Computed values

[DFT-r2SCAN] silver tin fluoride Ag2SnF7 (No. 15): Vzz at the Ag nucleus = 8.55 ×10²¹ V/m², EFG asymmetry (Ag) = 0.53, Vzz at the Sn nucleus = -7.48 ×10²¹ V/m², EFG asymmetry (Sn) = 0.40
[r²SCAN+U] lithium iron fluoride LiFeF3 (No. 11): mean Fe spin magnetic moment including the spin polarization it induces = 4 μ_B